First-principles data

Task: estimate the DD-PBE0 on HSE06 geometries result for a vacancy–vacancy defect pair (v(O)–v(O)) in hexagonal La₂O₃ (P3̄m1) (charge +1, spin 1/2, on the O site with 6 La at a mean 2.73 Å and the O site with 4 La at a mean 2.39 Å, about Cs symmetry, nucleus: La with 6 O at 2.33 to 2.74 Å, 6.94 Å from the atom with the most spin) (remark: hardly checked against measurements for such a metal; the orbital term is left out, and may be large; the isotropic part lacks core polarization).
Answer: isotropic HFCC for lanthanum-139 76.3 MHz and anisotropic ¹³⁹La hyperfine coupling constant b (A∥ = a + 2b) 14.3 MHz

Q: What does DD-PBE0 on HSE06 geometries give for Ga on Al's site next to La on Al's site in α-Al2O3 (R-3c) (charge -1, spin 1/2, about C1 symmetry, nucleus: La with 10 O at 2.13 to 3.04 Å, part of the defect, 3.31 Å from the atom with the most spin) (remark: this charge is never the stable one; the isotropic part lacks core polarization)?
A: The isotropic HFCC for lanthanum-139 is 10.1 MHz and the anisotropic ¹³⁹La hyperfine coupling constant b (A∥ = a + 2b) is 0.62 MHz.